Simulation summary

Within LDA+U, BaFeO₃ (space group Pm3̄m, no. 221) (-1.5% biaxial strain parallel to (001)) is found to have an average DOS within approximately ±0.2 eV of the Fermi level of 0.161 states/eV per atom, a spin polarization ratio near the Fermi energy of 71.50 %, a maximum local spin moment of 3.606 Bohr magnetons, a strain energy per atom of 5.253 meV atom⁻¹ and an average in-plane stress (tensile positive) of -4.678 GPa. LaYGeSe (space group R3m, no. 160) was studied in LDA, where its average DOS within approximately ±0.2 eV of the Fermi level equals 0.282 states/eV per atom and its Fermi-surface average of vF equals 4.051 10⁵ m/s. HfZrMoIr (space group F4̄3m, no. 216) was studied in AM05, where its average DOS within approximately ±0.2 eV of the Fermi level equals 0.871 states/eV per atom and its Fermi-surface average of vF equals 3.747 10⁵ m/s. VNi₂Ag (space group P4/mmm, no. 123) was studied in r2SCAN+rVV10, where its average DOS within approximately ±0.2 eV of the Fermi level equals 0.930 states/eV per atom. Ti₆ZnAs₂ (space group P6̄2m, no. 189) was studied in AM05, where its average DOS within approximately ±0.2 eV of the Fermi level equals 0.700 states/eV per atom. Within rMS-RPBEl, Y₂VIr₃ (space group R3̄m, no. 166) is found to have an average DOS within approximately ±0.2 eV of the Fermi level of 0.576 states/eV per atom. Within r²SCAN, TiAu₂ (space group I4/mmm, no. 139) ((100)-plane biaxial strain: +2.4%, cell clamped out of plane) is found to have an average DOS within approximately ±0.2 eV of the Fermi level of 0.477 states/eV per atom, a Fermi-surface average of vF of 3.427 10⁵ m/s, a spin polarization ratio near the Fermi energy of 41.15 %, a maximum local spin moment of 0.552 Bohr magnetons, a strain energy per atom of 19.59 meV atom⁻¹ and an average in-plane stress (tensile positive) of 7.233 GPa. Within PBEsol, ScPd₂Cu (space group P4/mmm, no. 123) is found to have an average DOS within approximately ±0.2 eV of the Fermi level of 0.362 states/eV per atom, a Fermi-surface average of vF of 2.581 10⁵ m/s, a G_VRH of 64.33 GPa, an E_VRH of 169.9 GPa, a stiffness matrix element C11 of 223.8 GPa and a stiffness matrix element C12 of 125.9 GPa. Within rVV10, ReWSe₃Te (space group P3m1, no. 156) is found to have an average DOS within approximately ±0.2 eV of the Fermi level of 0.496 states/eV per atom, a G_VRH of 26.69 GPa, an E_VRH of 66.96 GPa, a stiffness matrix element C11 of 126.1 GPa, a stiffness matrix element C12 of 21.46 GPa and a stiffness matrix element C13 of 22.55 GPa. Within MS2, FeIr₂Cd₃ (space group P4/mmm, no. 123) (remark: not the ground state) is found to have an average DOS within approximately ±0.2 eV of the Fermi level of 0.369 states/eV per atom, a spin polarization ratio near the Fermi energy of -14.68 % and a maximum local spin moment of 2.855 Bohr magnetons. Y₃PtZn₂ (space group P3̄m1, no. 164) was studied in r²SCAN, where its average DOS within approximately ±0.2 eV of the Fermi level equals 0.549 states/eV per atom, its Drude ħω_p (rms average over x, y and z) equals 3.937 eV, its free-carrier plasma energy in the ab plane equals 4.085 eV, its ħω_p,c equals 3.622 eV, its ρ × λ (directional average) equals 16.81 10⁻¹⁶ Ω m² and its in-plane ρλ product equals 15.87 10⁻¹⁶ Ω m². Within r²SCAN, La₂Ni₃Ga (space group P6̄m2, no. 187) is found to have an average DOS within approximately ±0.2 eV of the Fermi level of 0.842 states/eV per atom, a Drude ħω_p (rms average over x, y and z) of 3.305 eV, a free-carrier plasma energy in the ab plane of 3.568 eV, a ħω_p,c of 2.704 eV, a ρ × λ (directional average) of 16.42 10⁻¹⁶ Ω m² and an in-plane ρλ product of 13.48 10⁻¹⁶ Ω m². Within WC, HgInPTe (space group R3m, no. 160) is found to have an average DOS within approximately ±0.2 eV of the Fermi level of 0.046 states/eV per atom. BaPt₄Ga (space group F4̄3m, no. 216) was studied in optB86b-vdW, where its average DOS within approximately ±0.2 eV of the Fermi level equals 0.296 states/eV per atom. Within MGGAC, NiCuTe (space group F4̄3m, no. 216) is found to have an average DOS within approximately ±0.2 eV of the Fermi level of 0.519 states/eV per atom and a Fermi-surface average of vF of 6.033 10⁵ m/s. Within LDA, Hg₂PdCu₃ (space group P3̄m1, no. 164) is found to have an average DOS within approximately ±0.2 eV of the Fermi level of 0.329 states/eV per atom.